Formula, Symmetry, Method, Result
tetragonal MgGaTiO4, "P4122, #91", r²SCAN+U, formation energy -2.82 eV/atom
RbPbSbBr6, P312, r²SCAN shifted to the HSE06 gap + spin-orbit coupling, refractive index at 589 nm (across c) 2.23; refractive index at 589 nm (along c) 2.19